Formula & Functional & Remark & Result \\
\hline
the gas-phase reaction SbH2(NEtMe) → SbH3 + MeN=CHMe & r²SCAN-D4//PBE0-D3(BJ) & not checked against measurements & enthalpy change of the reaction at 298 K 49.9 kJ mol⁻¹ \\
the gas-phase reaction Ta(NtBu)(NEtMe)3 + HF → Ta(NtBu)F(NEtMe)2 + HNEtMe & ωB97M(2)//PBE0-D3(BJ) & not checked against measurements & enthalpy change of the reaction at 298 K -86.6 kJ mol⁻¹ \\
gas-phase reaction GeCl3(O2CH) → GeHCl3 + CO2 & r²SCAN-D4//PBE0-D3(BJ) & not checked against measurements & enthalpy change of the reaction at 298 K -5.2 kJ mol⁻¹ \\
gas-phase reaction CH3CH2CH2CH2CH3 → CH3CH2CH2 + C2H5 & r²SCAN+rVV10//PBE0-D3(BJ) & - & molar reaction enthalpy at 298 K 329.7 kJ mol⁻¹ \\
gas-phase oxidative addition CoCp(CO) + CH3CH2I → Co(C2H5)CpI(CO) & ωB97M-V//ωB97X-D3(BJ) & this method missed its lab check on transition metals' reaction enthalpies & ΔH of reaction at 298 K -71.6 kJ mol⁻¹; Gibbs free energy of the products relative to the reactants at 100 °C and 1 bar 3.0 kJ mol⁻¹; Gibbs free energy of the products relative to the reactants at 200 °C and 1 bar 23.2 kJ mol⁻¹; Gibbs free energy of the products relative to the reactants at 300 °C and 1 bar 43.2 kJ mol⁻¹; Gibbs free energy of the products relative to the reactants at 400 °C and 1 bar 63.1 kJ mol⁻¹ \\
the gas-phase ligand exchange TiBr4 + SiH2Cl2 → TiHBr3 + SiHBrCl2 & PW6B95-D3(BJ)//ωB97X-D3(BJ) & not checked against measurements & ΔH of reaction at 298 K 90.8 kJ mol⁻¹ \\
the gas-phase reaction SiH3Br → SiH2Br + H & PBE0-D3(BJ) & not checked against measurements & molar reaction enthalpy at 298 K 360.2 kJ mol⁻¹; ΔS at 298 K and 1 bar 126 J/(mol K) \\
the gas-phase reaction SiH3(NEt2) → SiH3(NHEt) + C2H4 & ωB97M-V//PBE0-D3(BJ) & not checked against measurements & enthalpy change of the reaction at 298 K 72.0 kJ mol⁻¹; reaction Gibbs free energy at 298 K and 1 bar 23 kJ mol⁻¹; reaction Gibbs free energy at 500 K and 1 bar -11 kJ mol⁻¹; reaction Gibbs free energy at 700 K and 1 bar -45 kJ mol⁻¹ \\
exchange reaction SiH3N(CH3)2(g) + SiCl4(g) → SiH2ClN(CH3)2(g) + SiHCl3(g) & PBE0-D3(BJ)//ωB97X-D3(BJ) & not checked against measurements & ΔH of reaction at 298 K -27.0 kJ mol⁻¹ \\
gas-phase reaction W(NEt2)6 + NH3 → W(NH2)(NEt2)5 + HNEt2 & PBE0-D3(BJ) & not checked against measurements & enthalpy change of the reaction at 298 K -22.3 kJ mol⁻¹; reaction entropy change at 298 K, 1 bar 66 J/(mol K) \\
gas-phase reaction WO3 → WO2 + O & PBE0-D3(BJ) & not checked against measurements & molar reaction enthalpy at 298 K 583.5 kJ mol⁻¹; ΔS at 298 K and 1 bar 145 J/(mol K) \\
gas-phase reaction MoOCl → MoCl + O & optB88-vdW//PBE0-D3(BJ) & not checked against measurements & molar reaction enthalpy at 298 K 668.9 kJ mol⁻¹ \\
reaction of Al(CH3)2Cl with HCOOH to form Al(HCOO)(CH3)2 and HCl in the gas phase & PW6B95-D3(BJ)//ωB97X-D3(BJ) & - & ΔH of reaction at 298 K -39.5 kJ mol⁻¹ \\
gas-phase reaction Si3H8 + HF → SiH(SiH3)2F + H2 & CCSD(T)//PBE0-D3(BJ) & - & enthalpy change of the reaction at 298 K -95.1 kJ mol⁻¹ \\
gas-phase reaction ZrCp2Cl2 + HF → ZrCpFCl2 + CpH & ωB97M-V//PBE0-D3(BJ) & not checked against measurements & enthalpy change of the reaction at 298 K -15.8 kJ mol⁻¹; reaction Gibbs free energy at 298 K and 1 bar -32 kJ mol⁻¹; reaction Gibbs free energy at 500 K and 1 bar -43 kJ mol⁻¹; reaction Gibbs free energy at 700 K and 1 bar -52 kJ mol⁻¹ \\
gas-phase ligand exchange Ru(C2H5)Cp(CO)2 + SiH2Cl2 → RuHCp(CO)2 + SiHCl2CH2CH3 & PW6B95-D3(BJ)//ωB97X-D3(BJ) & not checked against measurements & ΔH of reaction at 298 K -80.7 kJ mol⁻¹ \\